First-principles data

Q: What does r2SCAN give for FeMn$_3$Sc$_2$ (space group Cmcm, #63)?
A: The bulk modulus is 76 GPa.

Q: What does r2SCAN give for HfScAuO$_5$ (space group P1, #1)?
A: The calculated least direct gap is 2.38 eV.

Task: estimate the r²SCAN+rVV10 result for Mg2HfSe4 (space group Cmmm).
Answer: magnetic moment 0.00 μB/atom

Task: estimate the r²SCANh result for o-lithium borohydride.
Answer: magnetic moment 0.00 μB/atom

Q: What does r2SCAN give for FeNbHf$_2$ (space group P$\bar{3}$m1, #164) (NM calculation)?
A: The formation energy is 0.09 eV/atom.

Q: What does r2SCAN give for Bi$_4$Ni$_4$Ti$_3$ (space group I$\bar{4}$2m, #121)?
A: The volume is 19.6 Å³/atom.

Task: estimate the r2SCAN result for a (111) slab of Th$_5$NiN$_4$ (space group Cmcm, #63) (NM calculation).
Answer: surface energy 1.19 J/m2

Q: What does r2SCAN give for CuGe$_2$O$_5$ (space group P1, #1)?
A: The density is 6.18 g/cm³, the energy above competing phases is 24 meV/atom and the cohesive energy is 4.76 eV/atom.

Task: estimate the r²SCAN+rVV10 result for LiSbF6 (space group R-3).
Answer: formation energy -2.78 eV/atom

Task: estimate the r²SCAN+rVV10 result for WZrTe$_4$ (space group C2/m, #12).
Answer: formation energy -0.49 eV/atom

Task: estimate the r2SCAN result for a (211) slab of Sn$_{13}$Co$_4$Na$_3$ (space group Pm$\bar{3}$n, #223) (NM calculation).
Answer: surface energy 0.74 J/m2

Task: estimate the r2SCAN result for MnBaSbSe$_4$ (space group Pnnm, #58).
Answer: magnetic moment 0.00 μB/atom

Task: estimate the r2SCAN result for a (111) slab of PdFe$_3$MnB$_4$ (space group P4$_2$mc, #105).
Answer: surface energy 2.02 J/m2

Task: estimate the PBEsol+DMFT at 600 K with a fixed double counting, paramagnetic result for InTiCo$_2$ (space group P6$_3$/mmc, #194).
Answer: paramagnet's gap by DMFT 0.0 eV, mass enhancement by DMFT 1.78, electronic heat capacity coefficient γ by DMFT, per formula unit 23.6 mJ/(mol K²), largest instantaneous local moment along one axis by DMFT 1.62 μB and paramagnet's largest lasting local moment along one axis by DMFT 0.45 μB

Q: What does PBEsol+DMFT at 600 K give for Ti$_2$YCaO$_6$ (space group Pc, #7)?
A: The share of one kind of magnetic ion in the states at the poorer edge of the gap by DMFT is 56 %.

Q: What does r2SCAN give for TaAs$_2$ (tantalum diarsenide) (space group C2/m, #12)?
A: The formation energy is -0.54 eV/atom.

Task: estimate the r2SCAN result for Sr3Au2O4 (space group P4/nmm).
Answer: magnetic moment 0.00 μB/atom

Q: What does r²SCAN+rVV10 give for CdTe (space group Pnma)?
A: The magnetic moment is 0.00 μB/atom.

Q: What does r2SCAN give for MgTiNb2 (space group P4/nmm) (no spin)?
A: The formation energy is 0.15 eV/atom.

Q: What does r²SCAN+rVV10 give for a (110) slab of MgTe (magnesium telluride) (space group Fm$\bar{3}$m, #225)?
A: The surface energy is 0.55 J/m2.

Task: estimate the r²SCAN+rVV10 result for Sn2SiN4 (space group Fd-3m).
Answer: formation energy -0.23 eV/atom

Q: What does r2SCAN give for Al$_2$GeS (space group I$\bar{4}$2d, #122)?
A: The formation energy is -0.51 eV/atom.

Task: estimate the PBEsol result for Fe$_5$LaP$_3$ (space group Cmcm, #63).
Answer: volume 13.1 Å³/atom

Task: estimate the r2SCAN result for In$_2$CuGeO$_6$ (space group Pnma, #62).
Answer: density 5.91 g/cm³, energy above competing phases 149 meV/atom and cohesive energy 4.44 eV/atom

Task: estimate the r2SCAN result for K$_2$Se$_2$O$_7$ (space group P1, #1).
Answer: volume 17.2 Å³/atom

Q: What does r2SCAN give for RuFeLaGe$_2$ (space group I$\bar{4}$m2, #119) (NM calculation)?
A: The volume is 18.1 Å³/atom.

Q: What does r2SCAN give for WTaSr$_2$O$_6$ (space group I4/m, #87)?
A: The volume is 13.0 Å³/atom.

Task: estimate the r²SCAN+rVV10 result for a (11$\bar{2}$0) slab of In$_2$SbAs (space group P3m1, #156).
Answer: surface energy 0.50 J/m2

Q: What does r²SCAN+rVV10 give for Sn$_7$GaNa (space group P3$_1$, #144)?
A: The bulk modulus is 42 GPa.

Q: What does r2SCAN give for a (10$\bar{1}$2) slab of ε-niobium nitride (space group P6$_3$/mmc, #194)?
A: The work function is 3.73 eV.
Experimentally, NbN (phase not stated) has a work function of 3.92 eV.

Task: estimate the r2SCAN result for ZnSnP$_2$ (zinc tin phosphide) (space group P$\bar{4}$m2, #115).
Answer: energy to give off solid Zn 0.95 eV per Zn atom and mass that the first step gives off as Zn 24.5 %

Q: What does r2SCAN give for ZrCaO (space group I4$_1$md, #109)?
A: The density is 4.57 g/cm³, the energy above competing phases is 461 meV/atom, the cohesive energy is 5.22 eV/atom and the states at Fermi level is 0.53 per eV per atom.